Simulation summary

formula & space group & case & method & remark & result \\
\hline
pristine W(110) & - & band of the C-C stretch of CH bonded to two C and W (mixed with the bend of CH bonded to two C and W; the higher in wavenumber of 2 such; 2 modes per cell) at the reacting site after the step RuCp2 → Ru(C5H5)* + C5H5*, 1.1 nm² surface cell & rev-vdW-DF2 & such values missed their lab check in r2SCAN+rVV10; the product may have lower forms & harmonic band position averaged over modes with intensities as weights 1198 cm-1 \\
Si(111) with a full monolayer of CH₃ in on-top sites & - & O atom (in HO2Ru; bonded to Ru) of reacted RuO4 (split into HORu (with H from the slab, on C) and 3 × O (on Si)), θ = 0.87 nm⁻² & r²SCAN on r²SCAN+rVV10 geometries & other products may be lower; less sure, as electrons probably drifted into a level that the hole pulls down & Bader charge of O with the core hole (hole charge included) -0.47 e; increase in the adsorbate's Bader electron population with the core hole (an overestimate of the charge transfer) 0.60 \\
reaction of [Zn(H₂O)₆]²⁺ with C₇H₄O₃²⁻ in water to give [Zn(C₇H₄O₃)(H₂O)₄] and 2 H₂O & - & ligand, in any protonation state: salicylate & PBE0-D3(BJ)/SMD//B3LYP-D4 with 12 explicit outer waters & the same calculation in ωB97M-V/SMD missed its lab check; the method's mean absolute error on like measurements is 3.3 log units; a structure keeps a stray imaginary mode & log10 of the stability constant at 25 °C 9.5 \\
fluorinated (0001)-oriented alpha-phase Al₂O₃, fluorine areal density 10.2×10¹⁴ cm⁻² & - & ligand transfer F* + GeCl4 → Cl* + GeFCl3, which hands Cl to a top Al atom (originally bonded to 2 O and 2 F), 1.37 nm² supercell & rev-vdW-DF2//r²SCAN+rVV10 & not checked against measurements; the starting site has a lower form & adsorption energy of the reactant in the initial state, negative when bound -0.30 eV; reaction energy at infinite separation of both reactants and products 0.32 eV; reaction energy with products still adsorbed, relative to the separated reactants -0.19 eV; E_des of the gaseous product 0.51 eV \\
bare Cu(111) & - & C atom (in C4O4W; bonded to O and W; one of 2 alike) of the adsorbed product of the step W(CO)5* → W(CO)4* + CO* (earlier: W(CO)6 dissociates at its bond to CO), coverage 1.14 per nm² & r²SCAN on r²SCAN+rVV10 geometries & the product may have lower forms & initial-state Bader charge of C (no core hole) 0.82 e; Bader charge of C with the core hole (hole charge included) 0.17 e; increase in the adsorbate's Bader electron population with the core hole (an overestimate of the charge transfer) 0.87; initial-state ΔBE(C 1s) range across like atoms (max − min) 0.07 eV \\
otherwise H-passivated Ge(110) surface & - & reaction B(CH3)3(g) → B(CH3)2* + CH3* (dissociative adsorption) at two bonded surface atoms (bare Ge and bare Ge), 1.36 nm² supercell & r²SCAN+rVV10 & - & change in activation energy on including ZPE, with the adsorbed state as the initial state -0.03 eV; ZPE correction to the apparent activation barrier, measured from the separated reactants -0.03 eV; ΔE_ZPE of adsorption, prior to reaction 0.00 eV; ΔZPE of reaction (separated reactants → product) 0.01 eV \\
Si-O cleavage by aqueous HO₂⁻ (O-O bond preserved) in a Si(OH)F₂-OSi(OH)₃ cluster representing SiO₂ & - & explicit solvation by 3 further H2O, 1 mol dm⁻³ etchant, associative mechanism as an alternative to the lowest route found & PBE0-D3(BJ)/SMD//B3LYP-D4 & this method missed its lab check & overall free-energy barrier ΔG‡ (25 °C, largest climb from the reactants or any earlier minimum) 80.5 kJ/mol \\
a Ga dangling bond (backed by two As and one O) near the interface of Al2O3 on cation-terminated In0.5Ga0.5As(001) & - & 0.5 Å into the In0.5Ga0.5As from interface 2, the lower cation-terminated (001) face of In0.5Ga0.5As against Al2O3, total charge 0, reaction: Ga• + H2S → Ga-SH + H & HISS + transition-state theory with a kT/h prefactor & one path at one site in one model; the dangling bond's spin starts on another atom; the released atom ends up bonded, not free; not checked against measurements & log10 of the ZPE-corrected forward rate constant in s⁻¹ at 125 °C 2.2; log10 of the ZPE-corrected forward rate constant in s⁻¹ at 400 °C 6.8 \\
β-Si₃N₄ & No. 176 & magnesium–silicon complex (Mg_Si–Si_N), charge 0, spin 1/2, on the N site with 3 Si at a mean 1.73 Å, about Cs symmetry, nucleus: Si with 3 N at 1.74 to 1.77 Å and 1 Mg at 2.45 Å, 3.11 Å from the atom with the most spin & r²SCAN on HSE06 geometries & - & atomic spin population (Voronoi partitioning) 0.259 electrons \\
(0001)-oriented AlN with three-quarters of a monolayer of fluorine atoms, referenced to the topmost aluminum layer & - & N atom (bonded to 2 C and Hf, and to Al of the surface; one of 2 alike) of intact adsorbed Hf(NMe2)4, θ = 1.00 nm⁻² & HSE06 ΔSCF on r²SCAN+rVV10 geometries & its lab check passed, but had no case like this; the slab has an unscreened polarization field; partly dissociated, with a bond stretched by over 18%; the slab's own field lowers the top's lines by roughly 0.55 eV against the substrate's; a bond of the surface opens & N 1s BE (vs. E_vac of the adsorbate-free surface, one-point calibration to experiment) 404.73 eV; ΔE_B(N 1s) relative to the substrate line 1.25 eV \\
ZnInGaO4 & R3m & Si on Zn's site, ordered model, charge +2, no free-carrier scattering, 1e20 defects/cm³ & r²SCAN + T-matrix and Boltzmann transport & this method missed its lab check on dopants that give free carriers; the defect's scattering is probably a little low; the real, disordered material conducts heat much less well & mean phonon-defect scattering rate at 0.5 THz (force-constant perturbation only) 0.076 ns⁻¹; mean phonon-defect scattering rate at 1 THz (force-constant perturbation only) 2.2 ns⁻¹ \\
4H-SiC & - & aluminum–magnesium complex (Al_Si–Mg_Si), lowest-energy configuration for each charge state & DD-r²SCAN & the spin is unsure; not checked against measurements & relaxation volume in charge state 0 11.0 Å³; dE_f/dε for biaxial strain in the (001) plane, tension positive, q = 0 -300 meV/%; lowest slope of formation energy vs. tensile strain among defect orientations, uniaxial stress along [100], charge 0 -123 meV/%; rate of change of the formation energy with uniaxial-stress tensile strain along [100], q = 0, highest value over orientations -113 meV/% \\